formula & symmetry & functional & result \\
\hline
C2H4N8O2Rb2 & P21/c & r2SCAN+rVV10 & shear modulus 9.5 GPa; Young's modulus (Y) 25.4 GPa; Poisson's ratio 0.34; mass per unit volume 2.56 g/cm³; bulk modulus B 24.0 GPa; universal anisotropy factor A$_{U}$ 2.8 \\
trigonal Sr$_{3}$MnTi$_{2}$O$_{9}$ & P$\bar{3}$m1, No. 164 & r2SCAN+U & m* of holes parallel to the (001) plane 1.9 m_e; m$_{h}$* along c 1.9 m_e \\
monoclinic AgGaAl$_{4}$ & P2$_{1}$/m, No. 11 & r²SCAN & 4d orbital population per Ag atom (occupied states) 9.7; centroid of the occupied Ag 4d PDOS (E$_{F}$ = 0) -5.93 eV; 4s orbital population per Ga atom (occupied states) 1.2; centroid of the occupied Ga 4s PDOS (E$_{F}$ = 0) -6.00 eV; 4p orbital population per Ga atom (occupied states) 2.2; centroid of the occupied Ga 4p PDOS (E$_{F}$ = 0) -4.44 eV \\
triclinic C$_{16}$H$_{14}$IN$_{3}$O$_{2}$ & P1, No. 1 & r2SCAN+rVV10 & hull distance 306 meV atom⁻¹; crystal binding energy relative to isolated atoms 4.97 eV per atom; mass per unit volume 1.84 g/cm³; SOC-corrected formation energy -0.039 eV per atom \\